near-interface Mo vacancy in the amorphous HfO2/monolayer MoS2 stack, 3.0 Å inside the 1L-MoS2 from interface 1, site with 6 bonds to S
functional: HSE06+D3(BJ)
remark: one site in one model; the carrier is trapped on other atoms nearby
net spin polarization N↑ − N↓ in charge state -3: 1 Bohr magnetons
minimum S–S distance across the vacancy (q = -3): 2.02 Å
largest Hirshfeld-projected spin on any one atom, an Mo atom, charge state -3: 0.31 Bohr magnetons

clean W(110), surface W atom (bonded to H and 10 W, and to C and Pt of the adsorbate; 0.1 Å above the adsorbate-free surface's top heavy atom) beside intact adsorbed Pt(MeCp)Me3, θ = 0.88 nm⁻²
functional: PBEsol ΔSCF on r2SCAN+rVV10 geometries
remark: its lab check passed, but had no case like this; partly dissociated, with a bond stretched by over 18%; at best metastable, as a reacted form is lower
E_B(W 4f7/2) (E_F = 0, calibrated to one experimental line): 31.42 eV
W 4f7/2 binding energy shift relative to the substrate peak: 0.02 eV

bond scission in CH3OH* to give CH3* and OH* on Mo(321) with a pre-existing N(CH3)2 adlayer of density 3.6 nm⁻², A = 1.11 nm²
functional: optB88-vdW//rev-vdW-DF2
remark: not checked against measurements
reaction energy for separately adsorbed reactants and products: -2.07 eV

a-In–Ga–Zn–O with cation ratio In:Ga:Zn = 5:1:6, In atom (bonded to 5 O and 1 H; to 6 O without the defect; 2.01 Å from the defect) at an O vacancy holding one H (charge +1; as H on metal; the missing O was bonded to 3 In; nearest metals In at 2.1 Å, In at 2.3 Å, In at 2.5 Å, Zn at 3.4 Å and In at 3.5 Å)
functional: LAK on r2SCAN geometries
remark: such values missed their lab check, which had only other elements; a learned potential made the glass
¹¹⁵In quadrupole coupling C_Q (eQV_zz/h): -304 MHz

Mg3CdTe4 (space group P-43m), chromium replacing cadmium (Cr_{Cd}), ordered alloy
functional: HSE
remark: this method missed its lab check on levels
300 K emission peak width (FWHM) for capture of a VBM hole by the -1 charge state: 0.27 eV

MgZn3Se4 (space group P-43m), zirconium replacing zinc (Zr_{Zn}), ordered alloy, chemical potentials referenced to the elemental phases
functional: HSE
remark: a hybrid suits this metal reservoir poorly; not checked against measurements
ΔH_f (E_F = E_VBM + E_g/2): -0.05 eV
preferred defect charge q with the electron chemical potential at mid-gap: 2 e
ΔE_f(q = +2) with the Fermi energy at the VBM: -2.69 eV
ΔE_f(q = +1) with the Fermi energy at the VBM: -1.29 eV
ΔE_f(q = 0) with the Fermi energy at the VBM: 1.17 eV

4H-SiC (space group P63mc), As on Si's site next to Be on Si's site, 4H polytype, charge -1, on the Si site with 4 C at 1.89 to 1.90 Å, atom: Be with 4 C at 1.88 to 1.91 Å, part of the defect
functional: r²SCAN
ground-state q_Bader(Be): 1.64 e

NbSi2 (space group P6_222), nickel in an interstitial position (Ni_{i})
functional: r²SCAN
remark: not checked against measurements
dissolution energy of Ni, referenced to bulk Ni: 0.84 eV

GeO2 (amorphous), reaction Ge-O + NH3 → Ge-NH2 + H-O of one molecule with one Ge-O bond, reaction product at one 1.77 Å bond chosen for a low-energy saddle point, where the attacked Ge had 4 O neighbours and the leaving O had 2 Ge, its other bond lying at 114° to this one
functional: r2SCAN+rVV10
remark: a learned potential made the glass
QTAIM charge of the attacked Ge center: 2.41 e
Bader charge of the leaving oxygen: -1.23 e
net Bader charge on the reacting molecule's N: -1.37 e
Bader charge of the transferred hydrogen: 0.63 e

GaAs(110) slab with a single H adsorbed on every top-layer As and a single OH on every top-layer Ga, band of the Mo-O stretch of O bonded to Ga and Mo (mixed with the Ga-O stretch of O bonded to Ga and Mo; one mode per cell) at the reacting site after the step O-H* + MoO2Cl2 → O-MoO2Cl* + HCl, simulation cell of 1.4 nm²
functional: r2SCAN+rVV10
remark: the product may have lower forms
ν̃_harm: 872 cm-1
harmonic frequency with H replaced by D: 869 cm-1

vacancy-compensated Ga-doped ZrO2 in the antipolar Pbca structure, 12.5% Ga on cation sites, 3.12% V_O on O sites, coherent with the (111) plane of the polar phase at -2% biaxial strain, in its own most stable orientation, one SQS supercell (Zr28Ga4O62)
functional: HSE06 on r2SCAN+rVV10 geometries
remark: not checked against measurements; the monoclinic phase is strongly distorted
total energy referenced to the monoclinic film: 44.3 meV per formula unit

clean Ru(0001), C atom (bonded to H and 2 C, and to Ru of the surface; C-C 1.44 to 1.46 Å, C-surface Ru 2.24 Å) of intact adsorbed Ru(acac)3, θ = 0.63 nm⁻²
functional: PBEsol ΔSCF on r2SCAN+rVV10 geometries
remark: not checked against measurements; partly dissociated, with a bond stretched by over 18%
XPS chemical shift of C 1s vs. C bonded to 4 H in CH4(g) (adsorbate-free surface work function added): -1.29 eV

a-SiO2 capped with 2.1 trimethylsiloxy and 2.1 OH groups per nm², C atom (in C11H20O2; bonded to O and 2 C, and to C of the surface) of reacted 2,2,6,6-tetramethyl-3,5-heptanedione (enol) (turned into C12H23O2 (with CH3 from the slab, on Si)), θ = 0.69 nm⁻²
functional: PBEsol ΔSCF on r2SCAN+rVV10 geometries
remark: its lab check passed, but had no case like this; one small patch, and a learned potential made the glass; the surface is metastable, as it has a lower form; other products may be lower
C 1s core-level binding energy (CLBE, from the surface's pre-adsorption vacuum level, aligned to one measured peak): 291.13 eV

elementary step NH3* → NH2* + H* on NH-covered Rh(211) with 9.4 preadsorbed NH per nm², A = 1.07 nm²
functional: rev-vdW-DF2
remark: this method missed its lab check on clean surfaces' barriers; it binds differently on the clean surface
difference in gas-referenced transition-state energy between the covered and clean surfaces (covered − clean): 1.02 eV

pristine monoclinic HfO2(-111), C atom (in C4H10N; bonded to 2 H, N and C; one of 2 alike) of the adsorbed product of the step SiH2(NEt2)2 → SiH2(NEt2)* + NEt2*, θ = 0.76 nm⁻²
functional: r2SCAN ΔSCF on r2SCAN+rVV10 geometries
remark: not checked against measurements; the product may have lower forms
C 1s binding energy shift relative to the C bonded to 2 H, N and C in SiH2(NEt2)2 vapor: -1.33 eV
initial-state part of the C 1s shift (relative to C bonded to 2 H, N and C in gaseous SiH2(NEt2)2): -0.10 eV
final-state (screening) part of the C 1s shift (relative to C bonded to 2 H, N and C in gaseous SiH2(NEt2)2): -1.23 eV

the reaction N2H4* + I* → NH2NH* + HI* on N-terminated ε-TaN(10-11)
functional: RPBE//rev-vdW-DF2
E_TS − E_IS, with the reactants adsorbed separately as the initial state: 1.68 eV

an O vacancy near the interface of SiO2 on relaxed Si0.25Ge0.75(001), 5.6 Å into the amorphous SiO2 from interface 2, at a site bonded to 2 Si
functional: r²SCAN
remark: one site in one model; shallow levels aren't counted
charge state stable throughout the band gap of Si0.25Ge0.75: 0.00 e

wurtzite ZnO(0001) film sandwiched between N-terminated ZrN(111) electrodes under short-circuit conditions, 8-cation-layer film, NaCl-type ZrN coherently strained to it, single domain, atomically abrupt interfaces, polarization pointing from layer 1 to the last layer
functional: r2SCAN+rVV10
remark: not checked against measurements
cation ⟨q_Bader⟩ in cation layer 1: 1.30 e
cation ⟨q_Bader⟩ in cation layer 2: 1.27 e
cation ⟨q_Bader⟩ in cation layer 3: 1.27 e
cation ⟨q_Bader⟩ in cation layer 4: 1.27 e
cation ⟨q_Bader⟩ in cation layer 5: 1.27 e
cation ⟨q_Bader⟩ in cation layer 6: 1.27 e

wurtzite Al0.67Sc0.33N(0001) film sandwiched between Ti-terminated TiN(111) electrodes under short-circuit conditions, 8 cation planes thick, ordered alloy with zigzag chains of the rarer cation, rock-salt TiN strained to fit the film, single domain, with 1/3 O added for each outermost cation at its top interface
functional: spin-polarized r2SCAN+rVV10 on geometries relaxed without spin
remark: not checked against measurements; the electrode is strained by up to 5.6%; an interface reacted
E_up − E_down per unit area: -0.47 J/m2

alpha-Al2O3 (space group R-3c), zinc replacing aluminum next to zinc replacing aluminum (Zn_{Al}–Zn_{Al}), charge -1, spin 1/2, about C1 symmetry, nucleus: O with 3 Al at 1.83 to 1.96 Å and 1 Zn at 2.14 Å, 2.48 Å from the atom with the most spin
functional: HSE
remark: HSE06, which gave the structure, may spread the hole too far
spin-up minus spin-down p occupation in the atom's PAW sphere: 0.114 electrons

HfZrO4 (space group Pc), tungsten replacing hafnium next to hydrogen in an interstitial position (W_{Hf}–H_{i}), polar orthorhombic phase, Hf and Zr in alternate (001) planes, charge 0, spin 1/2, about C1 symmetry, nucleus: Zr with 7 O at 2.04 to 2.26 Å, 3.49 Å from the atom with the most spin
functional: DD-PBE0 on HSE06 geometries
Voronoi atomic spin population ρ: 0.003 electrons

In-Zn-O in the amorphous phase (In:Zn at. ratio 1:5), O atom (bonded to 1 In and 3 Zn; to 2 In and 2 Zn without the defect; 2.80 Å from the defect) at an O vacancy holding one H (charge -1; as H on metal; the missing O was bonded to 2 In and 1 Zn; nearest metals In at 1.7 Å, Zn at 1.8 Å, In at 2.6 Å, Zn at 2.8 Å and In at 3.0 Å)
functional: r²SCAN
remark: not checked against measurements; a learned potential made the glass; it may ionize in a larger cell; metals trap two of the electrons, and in HSE06 such forms are almost never as stable as charge +1; without the cell's charged background, about 0.2 eV higher per unit of positive charge; with the core hole its sign may differ
initial-state O 1s core-level shift (CLS) from the mean O binding energy in the defect-free film: -0.45 eV
initial-state contribution to the O 1s binding energy shift, referenced to the same atom with no defect present: -0.04 eV

Bi3SbTe6 (space group R-3m), tin replacing tellurium (Sn_{Te}), chemically ordered alloy, 6c lattice site, 3-fold coordinated by Bi at an average of 3.07 Å, atoms exchanged with the pure elemental phases
functional: HSE
remark: not checked against measurements
ΔH_f (E_F = E_VBM + E_g/2): 1.35 eV
preferred defect charge q with the electron chemical potential at mid-gap: -2 e
ΔE_f(q = +4) with the Fermi energy at the VBM: 0.46 eV
ΔE_f(q = 0) with the Fermi energy at the VBM: 1.45 eV
ΔE_f(q = -2) with the Fermi energy at the VBM: 2.07 eV

Co(CO)3(NO) adsorbate on Si-terminated CoSi2(111) bearing 8.1 H atoms nm⁻², A = 1.12 nm²
functional: RPBE//rev-vdW-DF2
remark: the same calculation in rev-vdW-DF2 missed its lab check on clean surfaces; the layer rearranges into a lower form than its reference
adsorbate binding energy (negative = attractive): 0.21 eV
ΔE_ads relative to the clean surface (positive = weaker adsorption): 0.00 eV